Computed values

Task: estimate the r2SCAN+rVV10 result for SnSb$_6$Te$_{10}$ in No. 166.
Answer: VB1–VB2 splitting 0.09 eV

Q: What does r2SCAN give for the 99Ru Mössbauer spectrum of BaLaMg2Ru in P4/mmm?
A: The ruthenium isomer shift referenced to metallic ruthenium is -0.34 mm/s, the eQV_zz(Ru) is 1.34 mm/s, the electric field gradient (EFG) V$_{zz}$ at ruthenium nuclei is 17.3 ×10²¹ V/m² and the EFG asymmetry parameter η at the Ru site is 0.00.

Q: What does r2SCAN+U give for Mn$_5$LaSr$_4$O$_{13}$ in No. 6?
A: The incompressibility is 134 GPa.

Task: estimate the r2SCAN+rVV10 result for Sc2GeAt2 in R-3m.
Answer: hole eff. mass (ab plane) 0.34 m0 and effective hole mass along the crystallographic c axis 4.2 m0